First-principles data

Task: estimate the PET-MAD (a learned potential) result for O2 on 1 ML Zn/Cu(111) (clean surface).
Answer: dissociation barrier of O2 0.00 eV and ΔE for dissociative adsorption of O2 -5.50 eV

Q: What does PET-MAD (a learned potential, repeats: 2x2x1) give for Pd migration along Si⁴⁺-O-Si⁴⁺ in a-SiO2 (model D, site 6, Si-O-Si bond angle 116°)?
A: The formation energy referenced to the atom in crystalline Si is 1.69 eV and the migration energy barrier is 0.575 eV.

Task: estimate the CCSD(T) (PySCF, jul-cc-pV(D+d)Z) result for the insertion AlBr + H3Si–GeH3 → H3Si–AlBr–GeH3.
Answer: barrier to insertion 132.66 kJ/mol and ΔEST of the inserting species 275.50 kJ/mol

Q: What does BEEF-vdW (VASP) give for O/Al/Rh/Al(111) at -4.5% strain?
A: The O adsorption energy at 1/4 ML coverage is -4.30 eV and the differential adsorption energy of oxygen on going from 1/4 to 1/2 monolayer is -4.34 eV.

Task: estimate the PET-MAD (a learned potential, unrelaxed) result for S for Si in plane 2 (site 2, with 2 Ge and 2 Si as neighbours) at a contact of amorphous Ti0.50(Si,Ge)0.50 on Si0.5Ge0.5, wide sample 1.
Answer: energy change on segregation from the bulk -0.997 eV

Q: What does PET-MAD (a learned potential) give for O-to-O hopping of beryllium across Si⁴⁺ in glassy SiO2 (model A, around site 1, ∠SiOSi = 119° and 138°)?
A: The E_final − E_initial for the jump is 0.0761 eV and the migration energy barrier is 1.19 eV.

Task: estimate the PET-MAD (a learned potential) result for O hopping along Ge(for Si³⁺)-CH2(for O)-Si⁴⁺ in amorphous SiO2 with an oxygen vacancy (across 38: Si-O-Si 148°) at +5.0% strain.
Answer: E_final − E_initial for the jump -0.304 eV and migration energy barrier 1.91 eV

Q: What does a tunnelling model on HSE06 + SOC give for sample 21 of the a-Ti0.50(Si,Ge)0.50/Si0.5Ge0.5 contact stack with Se-for-Si substitution at film site 5 (next to 7 Ti and 1 Ge)?
A: The common logarithm of the specific contact resistance ρc in Ω·cm² is -8.72.

Q: What does LDA (CP2K, on a learned potential's structure, mesh ang: 28, transmission mesh ang: 130) give for a (11-23) grain boundary in Ru, second form?
A: The specific resistance γR is 0.6457 fΩ m².

Task: estimate the r²SCAN (VASP, four layers) result for oxygen on two atomic layers of platinum supported on the (0001) face of rhenium.
Answer: O adsorption energy at 1/4 ML coverage -0.855 eV, differential adsorption energy of oxygen on going from 1/4 to 1/2 monolayer -0.284 eV, adsorption-induced work-function shift ΔΦ at θ = 1/4 ML -0.03 eV and perpendicular O vibrational frequency at 1/4 ML 490 cm-1

Q: What does OrbMol (a learned potential, on PBE0 structures) give for the insertion CHF + H3C–GeH3 → H3C–CHF–GeH3?
A: The barrier to insertion is 41.60 kJ/mol, the reaction energy ΔE is -329.14 kJ/mol and the ΔEST of the inserting species is 65.71 kJ/mol.

Task: estimate the kinetic Monte Carlo on the mean of r²SCAN and BEEF-vdW result for chemisorbed oxygen on Ni(111) dosed at 350 K with 3 L of O2.
Answer: oxygen surface coverage 0.23 ML

Task: estimate the r2SCAN result for a (10-11) grain boundary in Ru with O substituted at the large-volume site (2× supercell).
Answer: mean segregation energy ΔE_seg per point defect 0.638 eV, γGB 0.959 J m⁻², grain boundary excess volume 0.615 Å and specific resistance γR 0.6167 fΩ m²

Task: estimate the PET-OMATPES (a learned potential) result for a Σ5(210) grain boundary in Co with B in hole 1 and H in hole 2 and B in hole 3.
Answer: mean segregation energy ΔE_seg per point defect -1.13 eV, γGB -2.43 J m⁻² and grain boundary excess volume 0.928 Å

Q: What does r²SCAN (PySCF) give for the insertion GeH2 + H3Ge–OH → H3Ge–GeH2–OH?
A: The complex binding energy is 69.52 kJ/mol, the barrier to insertion is -25.63 kJ/mol and the reaction energy ΔE is -183.38 kJ/mol.

Task: estimate the r²SCAN (VASP, relaxed) result for the Se_Si impurity at film site 2 in wide sample 3 of the Si/a-Ti0.50Si0.50 interface (local coordination 4 Ti + 2 Si).
Answer: energy change on segregation from the bulk -1.89 eV, ΦBn shift -0.00329 eV and volume change on adding the dopant 4.76 Å³